| crystal | system | functional | remark | electric quadrupole coupling constant C_Q of the O-17 nucleus [MHz] | quadrupolar asymmetry parameter η_Q |
|---|---|---|---|---|---|
| a-In–Ga–Zn–O with cation ratio In:Ga:Zn = 10:1:1 | O atom (bonded to 4 In; 3.79 Å from the defect) at interstitial H (charge -1; as a hydroxyl; nearest metals In at 2.6 Å, Zn at 2.6 Å, In at 2.7 Å, In at 2.8 Å and Zn at 2.9 Å) | r2SCAN | such values missed their lab check; a learned potential made the glass; it may ionize in a larger cell; metals trap two of the electrons, and in HSE06 such forms are almost never as stable as charge +1 | 2.15 | 0.59 |